Computed values

## clean Si(001)-2×1 with rebonded SB steps, reaction GeCl2(g) → GeCl2* (addition to dangling bonds; the Ge atom bridges the two sites) at the two atoms of the upper terrace's last dimer (bare Si and bare Si), 4.73 nm² cell
RPBE//r2SCAN+rVV10 results
remark: not checked against measurements; other bonds change too; the steps were kept buckled, though a level form with spins is lower in some methods
reaction energy (from the separated reactants to the product): -0.97 eV

## elementary step 1,3-cyclohexadiene* → cyclo[CH2CHCHCHCHCH]* + H* over Ru(10-11), chd: 1,3-cyclohexadiene
optB88-vdW//rev-vdW-DF2 results
remark: not checked against measurements
reaction energy (each species adsorbed separately): -0.68 eV

## clean Cu(111), reaction HfCl4 → HfCl3* + Cl* at a full inhibitor layer of butylphosphonic acid (bound by BuPO3H2 → PC4H10O3* + ½ H2; 5.4 per nm²), less one molecule per cell,, 1.48 nm² surface unit cell
optB88-vdW//r2SCAN+rVV10 results
remark: not checked against measurements; the inhibitors move aside, over an unknown barrier; the reference layer relaxed to a lower form
reaction energy (from the separated reactants to the adsorbed products): -1.58 eV

## a-Si3N4 with 4.3 NH2/nm² and 4.3 NH/nm², reaction MeSH → SMe* + H* (by S-H scission, opening one of the surface's Si-N bonds; MeSH = methanethiol), 1.16 nm² surface unit cell
optB88-vdW//r2SCAN+rVV10 results
remark: not checked against measurements; its edge-sharing tetrahedra may be unusually reactive; one patch of a glass that a learned potential made; the slab has a lower form
reaction energy (from the separated reactants to the adsorbed products): -0.55 eV

## CH3O* → HCHO* + H* on Al/Ir-terminated IrAl(110)
r2SCAN+rVV10//rev-vdW-DF2 results
remark: not checked against measurements
reaction energy (each species adsorbed separately): -0.05 eV

## CHNH2(a) → CHNH(a) + H(a) on the Ir(111) facet
r2SCAN+rVV10//rev-vdW-DF2 results
remark: not checked against measurements
reaction energy (each species adsorbed separately): 0.09 eV

## scission of surface-bound CH3CH into surface-bound CH3 and CH on W(110)
r2SCAN+rVV10//rev-vdW-DF2 results
remark: not checked against measurements
reaction energy (each species adsorbed separately): -1.22 eV

## CHCHC(ads) → CHC(ads) + CH(ads) on δ-Ni2Si(100) with Ni termination, axes b < a < c
RPBE//rev-vdW-DF2 results
remark: not checked against measurements
reaction energy (each species adsorbed separately): 1.13 eV

## a-Ta2O5 with a surface OH coverage of 4.7 per nm², reaction O-H* + Ru(EtCp)2 → O-Ru(EtCp)* + EtCpH (Ru(EtCp)2 = bis(ethylcyclopentadienyl)ruthenium) at a full inhibitor layer of butanethiol (bound by BuSH + OH* → C4H9S* + H2O; 3.1 per nm²), 1.27 nm² surface unit cell
HSE06-D3(BJ)//r2SCAN+rVV10 results
remark: not checked against measurements; one patch of a glass that a learned potential made; the slab has a lower form
reaction energy (from the separated reactants to the adsorbed products): 0.83 eV

## a-HfO2 with a surface OH coverage of 6.7 per nm², reaction [C4H9S]* + HfCp2Cl2 → Cl* + [C4H9S]Hf(C5H5)2Cl (HfCp2Cl2 = dichlorobis(cyclopentadienyl)hafnium) at a full inhibitor layer of butanethiol (bound by BuSH + OH* → C4H9S* + H2O; 3.3 per nm²), less one molecule per cell,, 1.19 nm² surface unit cell
r2SCAN+rVV10 results
remark: not checked against measurements; one patch of a glass that a learned potential made
reaction energy (from the separated reactants to the separated products): 0.58 eV

## the reaction TiBr3* → TiBr2* + Br* on Al-terminated Al3Ti(110)
rev-vdW-DF2 results
remark: this method puts whole depositions too far uphill; the program warned about an electronic state
reaction energy (each species adsorbed separately): 0.20 eV

## a-TiO2 with a surface OH coverage of 4.1 per nm², reaction [C4H9S]* + MoO2Cl2 → Cl* + [C4H9S]MoO2Cl at a full inhibitor layer of butanethiol (bound by BuSH + OH* → C4H9S* + H2O; 2.7 per nm²), less one molecule per cell,, 1.46 nm² surface unit cell
optB88-vdW//r2SCAN+rVV10 results
remark: not checked against measurements; one patch of a glass that a learned potential made
reaction energy (from the separated reactants to the separated products): 0.08 eV